| formula | space group | case | method | result |
|---|---|---|---|---|
| La2Ru2Al3 | C2/m | Ru-99 Moessbauer spectrometry | r2SCAN | Ru isomer shift relative to Ru metal -0.12 mm/s; eQV_zz(Ru) 0.97 mm/s; EFG tensor eigenvalue Vzz for Ru 12.5 ×10²¹ V/m²; asymmetry parameter of the electric field gradient at Ru 0.98 |
| La6ZnIn5 | Cmmm | - | r2SCAN | Fermi-level DOS projected onto La 5d orbitals (per eV per La atom) 0.83; Fermi-level DOS projected onto La 4f orbitals (per eV per La atom) 0.073; Fermi-level DOS projected onto Zn 3d orbitals (per eV per Zn atom) 0.006; Fermi-level DOS projected onto In 5s orbitals (per eV per In atom) 0.034; Fermi-level DOS projected onto In 5p orbitals (per eV per In atom) 0.27 |
| La2TiPt4Ge3 | P-4m2 | - | r2SCAN | formation energy -1.04 eV/atom |
| Ag2IrCl8 | C2/m | - | r2SCAN+rVV10 | magnetic moment at the Ir site 0.48 Bohr magnetons |
| Y3RhIr2Sn3 | P-62m | - | r2SCAN | average interband contribution to Im(ε) in the 800–2500 nm range 20 |
| IrAlSi | Amm2 | - | r2SCAN | mean atoms-in-molecules (AIM) charge on Ir -2.82 e; mean atoms-in-molecules (AIM) charge on Al 2.11 e; mean atoms-in-molecules (AIM) charge on Si 0.70 e |
| C24H26CuO4 | P-1 | - | r2SCAN+rVV10 | V/N 8.8 Å³/atom |
| Ca2AuGa3Al4 | P-4m2 | - | r2SCAN | CIELAB lightness L* 80; CIELAB red-green coordinate a* -1; CIE b* -3; CIELAB chroma C* 3 |
| Sr2Rh3CuGa4 | P-4m2 | - | r2SCAN | formation energy -0.60 eV/atom |
| Ti2Cr2AlC3 MAX phase | - | - | r2SCAN | EFG tensor eigenvalue Vzz for Ti 0.61 ×10²¹ V/m²; asymmetry parameter of the electric field gradient at Ti 0.18; Ti quadrupolar coupling constant CQ (absolute value) 3.65 MHz; highest nuclear quadrupole resonance frequency of titanium 0.780 MHz; EFG tensor eigenvalue Vzz for Cr -1.44 ×10²¹ V/m²; asymmetry parameter of the electric field gradient at Cr 0.35 |
| YPdAs | P63mc | - | r2SCAN | interband ε2 at 0.5 eV 12; interband ε2 at 0.75 eV 2.7; interband ε2 at 1 eV 1.9; interband ε2 at 1.25 eV 3.3; interband ε2 at 1.5 eV 9.5; interband ε2 at 2 eV 27 |
| Pd4Sn | Fdd2 | - | r2SCAN | mean atoms-in-molecules (AIM) charge on Pd -0.22 e; mean atoms-in-molecules (AIM) charge on Sn 0.86 e |
| GeTa2O6 | Cc | - | r2SCAN | stiffness coefficient c44 119 GPa; stiffness coefficient c55 57.0 GPa; stiffness coefficient c66 64.0 GPa; stiffness coefficient c15 13.2 GPa; stiffness coefficient c25 9.3 GPa; stiffness coefficient c35 18.2 GPa |
| C2H6NO4RbS2 | P21/c | - | r2SCAN+rVV10 | mean atoms-in-molecules (AIM) charge on Rb 0.91 e; mean atoms-in-molecules (AIM) charge on C -0.22 e; mean atoms-in-molecules (AIM) charge on O -1.41 e; mean atoms-in-molecules (AIM) charge on N -1.79 e; mean atoms-in-molecules (AIM) charge on H 0.10 e; mean atoms-in-molecules (AIM) charge on S 3.17 e |
| Sr2Pd3AuGe4 | P-4m2 | - | r2SCAN | 4d orbital population per Pd atom (occupied states) 9.3; barycentre of the filled part of the Pd 4d band referenced to the Fermi energy -3.47 eV; 5d orbital population per Au atom (occupied states) 9.6; barycentre of the filled part of the Au 5d band referenced to the Fermi energy -5.22 eV; 4s orbital population per Ge atom (occupied states) 1.6; barycentre of the filled part of the Ge 4s band referenced to the Fermi energy -8.63 eV |
| Nb2AuSn | P4/mmm | - | r2SCAN | product of resistivity and electron mean free path along the least favourable axis 20.8 ×10⁻¹⁶ Ω m² |